First-principles data

At the r2SCAN level, the Si$_{\mathrm{Hf}}$–La$_{\mathrm{Hf}}$ center in orthorhombic HfO$_2$ (Pca2$_1$, #29) (lowest formation energy configuration for each q) (remark: not checked against measurements) shows a lowest principal value of the elastic dipole (positive if it expands the crystal) (charge -1, Fermi level at the valence band top) of 17.7 eV, a middle principal value of the elastic dipole (positive if it expands the crystal) (charge -1, Fermi level at the valence band top) of 23.2 eV and a highest principal value of the elastic dipole (positive if it expands the crystal) (charge -1, Fermi level at the valence band top) of 27.6 eV.
According to r2SCAN, Ir on Ga's site in CuAu-I ordered InGaAs2 (P-4m2) (an ordered alloy, in its lowest form at each charge) (remark: not checked against measurements) has a lowest principal value of the elastic dipole (positive if it expands the crystal) (charge +1, Fermi level at the valence band top) of -3.9 eV, a middle principal value of the elastic dipole (positive if it expands the crystal) (charge +1, Fermi level at the valence band top) of -2.2 eV and a highest principal value of the elastic dipole (positive if it expands the crystal) (charge +1, Fermi level at the valence band top) of 3.7 eV.
According to DD-r²SCAN, the W$_{\mathrm{Hf}}$–La$_{\mathrm{Zr}}$ center in HfZrO$_4$ (Pc, #7) (alloy with ordered site occupancies, energetically preferred defect structure taken separately for each charge) (remark: the supercell may bias an open shell's anisotropy; not checked against measurements) has a lowest principal value of the elastic dipole (positive if it expands the crystal) (charge -1, Fermi level at the valence band top) of 11.1 eV, a middle principal value of the elastic dipole (positive if it expands the crystal) (charge -1, Fermi level at the valence band top) of 16.0 eV and a highest principal value of the elastic dipole (positive if it expands the crystal) (charge -1, Fermi level at the valence band top) of 23.0 eV.
According to HSE06, the Ti$_{\mathrm{Hf}}$–B$_{\mathrm{Si}}$ center in tetragonal HfSiO$_4$ (I4$_1$/amd, #141) (lowest formation energy configuration for each q) (remark: the pair may not be bound; the supercell may bias an open shell's anisotropy; not checked against measurements) has a lowest principal value of the elastic dipole (positive if it expands the crystal) (charge -3, Fermi level at the valence band top) of 0.7 eV, a middle principal value of the elastic dipole (positive if it expands the crystal) (charge -3, Fermi level at the valence band top) of 1.7 eV and a highest principal value of the elastic dipole (positive if it expands the crystal) (charge -3, Fermi level at the valence band top) of 6.1 eV.